First-principles data

* aqueous [Bi(C2H7O7P2)(H2O)7]²⁺, dodecahedral, singlet, ligand bound by 1 phosphoryl O, protonated at alcohol O and phosphoryl O ×3; ligand, in any protonation state: 1-hydroxyethane-1,1-diphosphonate: ωB97M-V/SMD//B3LYP-D4 with no outer waters partial charge on Bi from IAO population analysis 1.83 e, IAO charge on the 1-hydroxyethane-1,1-bisphosphonate ligand -0.56 e, average H2O ligand charge (IAO) 0.10 e, maximum hydrogen IAO charge 0.449 e